DFT results

monoclinic As2Se3(010)/cubic ZnSe2(110)
functional: r2SCAN+rVV10 with HSE06 band edges
valence band offset of As2Se3 with respect to ZnSe2: -0.612 eV
conduction band offset of As2Se3 with respect to ZnSe2: -0.300 eV

cubic InSb(110)/B1 MgO(100), coincidence cell 2
functional: r2SCAN+rVV10 with HSE06 band edges
valence band offset of InSb with respect to MgO: 2.14 eV
conduction band offset of InSb with respect to MgO: -4.46 eV